First-principles data

1. MgNiIr5CdB2 [P2/m], (102) surface: r²SCAN surface energy 2.11 J m-2
2. (010)-oriented Sr2MnAlO5 surface [No. 46]: r²SCAN surface energy 1.32 J m-2
3. (210)-oriented RaBa3O4 surface [No. 221]: LDA surface energy 0.61 J m-2
4. (02-21)-oriented strontium digermanide surface [No. 164]: r²SCAN surface energy 0.70 J m-2
5. (131)-oriented CsAgCdS2 surface [No. 66]: r2SCAN+rVV10 surface energy 0.42 J m-2
6. (111)-oriented eta-Ti3Cu3O surface: r²SCAN surface energy 1.89 J m-2
7. Lu4Al2O9 [P21/c], (001) surface: r²SCAN surface energy 1.34 J m-2
8. (110)-oriented WRe3Fe4P4 surface [No. 26], non-spin-polarized: r²SCAN surface energy 2.67 J m-2
9. (213)-oriented TaW4GeB2 surface [No. 140]: r²SCAN surface energy 2.70 J m-2
10. (10-10)-oriented CaGaAlSiN4 surface [No. 144]: r²SCAN surface energy 2.22 J m-2
11. Ni2AlSi [Fm-3m], (331) surface, no spin: r²SCAN surface energy 1.55 J m-2
12. (10-12)-oriented WCo5 surface [No. 194]: r²SCAN surface energy 2.77 J m-2
13. (010)-oriented HgZnBeTe3 surface [No. 31]: r2SCAN+rVV10 surface energy 0.30 J m-2
14. (112)-oriented Cr3Si4 surface [No. 139], non-spin-polarized: r²SCAN surface energy 2.24 J m-2
15. (110)-oriented Y2Ni2O7 surface [No. 227], non-spin-polarized: r2SCAN+U (remark: may be polar) surface energy 1.53 J m-2
16. (211)-oriented chalcopyrite silver gallium ditelluride surface: r2SCAN+rVV10 surface energy 0.50 J m-2
17. (0001)-oriented LiIrAsP surface [No. 186]: r²SCAN surface energy 0.88 J m-2
18. Bi6Cu5O12 [P-1], (001) surface: r2SCAN+U+rVV10 surface energy 0.34 J m-2
19. (001)-oriented RhSnCl5 surface [No. 4]: r²SCAN surface energy 0.02 J m-2
20. (201)-oriented Zr3As2 surface [No. 62]: r²SCAN surface energy 1.62 J m-2
21. Zr15MoO6N18 [R3], (10-11) surface: r²SCAN surface energy 1.56 J m-2
22. Ga3AlTe4 [P3m1], (10-17) surface: r2SCAN+rVV10 (remark: may be polar) surface energy 0.48 J m-2
23. Ag15Ta14O42 [P-1], (01-1) surface: r²SCAN (remark: perhaps lowered by a distortion) surface energy 0.79 J m-2
24. (11-21)-oriented CaPtCu4 surface [No. 187]: r²SCAN surface energy 1.39 J m-2
25. (100)-oriented KHf2N3 surface [No. 139]: PBEsol surface energy 1.28 J m-2
26. (310)-oriented luzonite Ga0.75Al0.25As surface: r²SCAN surface energy 0.94 J m-2
27. (031)-oriented LiMg5Ti12O30 surface [No. 38]: r²SCAN surface energy 0.91 J m-2
28. (001)-oriented Ti2BO surface [No. 141]: r²SCAN surface energy 1.00 J m-2
29. Li2Ga2TiGeO8 [R3], (10-10) surface: r²SCAN surface energy 1.17 J m-2
30. (101)-oriented Sc7Pd40Sn8Si surface [No. 139]: r²SCAN surface energy 1.39 J m-2
31. (211)-oriented SnGe2 surface [No. 141]: r²SCAN surface energy 0.90 J m-2
32. (001)-oriented YCoGe2 surface [No. 63], non-spin-polarized: r²SCAN surface energy 1.22 J m-2